Calculated properties

compound & case & functional & remark & result \\
\hline
vacuum-separated HfO$_2$ (100) slab containing 8 cation planes and constructed from the tetragonal structure (space group P42/nmc) & indices w.r.t. 3.6×3.6×5.2 Å cell, O swapped for 2 F on both sides, 3× per side per 37 Å² & PBEsol on r2SCAN+rVV10 geometries & not checked against measurements; it may have no barrier to the lower form; only metastable & E$_{surf}$ (mean of both faces, relative to the crystal and free HF and H2O at 0 K) -0.73 J/m²; energy with respect to the bulk monoclinic (P21/c) phase and isolated HF and H$_2$O molecules at 0 K -74.9 meV per cation; abs(E$_{vac}$(top face) − E$_{vac}$(bottom face)) 0.16 eV \\
substrate-free ZrO$_2$ film 5 cation layers thick, cut parallel to the (011) plane of the antipolar Pbca crystal & indexed with a = 10.1 Å, b = 5.3 Å, c = 5.1 Å, no adsorbates & one-shot HSE06 on r2SCAN+rVV10 orbitals and geometries & not checked against measurements & E$_{surf}$ (mean of both faces) 1.59 J/m²; excess energy over the monoclinic bulk crystal (space group P21/c) 783.7 meV per cation; parent bulk phase energy with the monoclinic (P21/c) bulk set to zero 54.5 meV per cation \\